{"formula": "Li2MgC", "sg": "Fm-3m", "xc": "r2SCAN meta-GGA", "total magnetic moment per atom [Bohr magnetons per atom]": 0.0}
{"formula": "Mg3ZnO3F2", "sg": "#156", "xc": "r2SCAN+rVV10", "total magnetic moment per atom [Bohr magnetons per atom]": 0.0}
{"formula": "NaPtTaTe3", "sg": "#11", "xc": "r2SCAN meta-GGA", "total magnetic moment per atom [Bohr magnetons per atom]": 0.0}
{"formula": "LiErTe2", "sg": "#141", "xc": "r2SCAN+rVV10", "remark": "4f moments left out", "total magnetic moment per atom [Bohr magnetons per atom]": 0.0}
{"formula": "Cu2BeS2", "sg": "#115", "xc": "HSE06 hybrid DFT", "total magnetic moment per atom [Bohr magnetons per atom]": 0.0}
{"formula": "Bi9I2", "sg": "P21/m", "xc": "r2SCAN+rVV10", "total magnetic moment per atom [Bohr magnetons per atom]": 0.0}
{"formula": "AuInCl4", "sg": "#15", "xc": "r2SCAN meta-GGA", "total magnetic moment per atom [Bohr magnetons per atom]": 0.0}
{"formula": "Ti2SbS", "sg": "#194", "xc": "DFT (PBE)", "total magnetic moment per atom [Bohr magnetons per atom]": 0.0}